crystal; space group; case; measured; theory; result
monoclinic CdMgO₈Si₂Zn₂; C2; -; -; HSE06; theoretical energy gap 4.43 eV
CdCl2-type anhydrous magnesium chloride; -; 2D slab, 4 monolayers; -; LDA; ionization potential 8.48 eV
Th2Al; I4/mcm; -; -; PET-MAD-S 1.6 (machine-learned potential); ΔH_f -0.33 eV per atom
tetragonal CaPbMo₂O₈ (calcium lead molybdenum oxide); I4̄; vanadium-for-Mo substitution (site 1 of 2), 1-in-4 replacement; -; PBEsol; "a-axis lattice constant 5.255 Å; cell length c 11.42 Å; average bond length at the dopant site (4 nearest neighbors) 1.730 Å; ΔV_atom/V_atom -4.630 %"
orthorhombic WMoSi₄ (tungsten molybdenum silicide); Cmmm; (100) slab, slab thickness = 11.4 Å; -; optB88-vdW; density of states N(E) averaged over approximately E_F ± 0.2 eV 0.474 states/eV per atom
monoclinic As₄B₅P₄Sc₃; Pm; -; -; r2SCAN; density of states N(E) averaged over approximately E_F ± 0.4 eV 0.285 states/eV per atom
monoclinic Hf₂SSe₂Te; Cm; 2D slab, 1 monolayer; -; LDA; electron work function 5.14 eV
2H-stannic sulfide; -; 2D slab, 3 monolayers; bulk SnS2 (CdI2 type (C6), P-3m1): smallest direct gap = 2.88 eV (direct transition, optical absorption); LDA; theoretical minimum direct band gap 1.545 eV
cubic CaTaO₃ (calcium tantalum oxide); Pm3̄m; neutral vacancy on the Ca sublattice (V_Ca), 40-atom supercell; -; PBEsol; density of states N(E) averaged over approximately E_F ± 0.4 eV 0.209 states/eV per atom
ScGe2SbSe5; P3m1; -; -; rev-vdW-DF2; theoretical energy gap 0.60 eV
HfZrPtS6; -; neutral Hf vacancy in a sheet, 36-atom cell; -; PBE; ionization potential 6.52 eV
ZrTiO4; Pmn21; (100) surface, 7.8 Å film; -; r2SCAN; CBM depth below vacuum 3.34 eV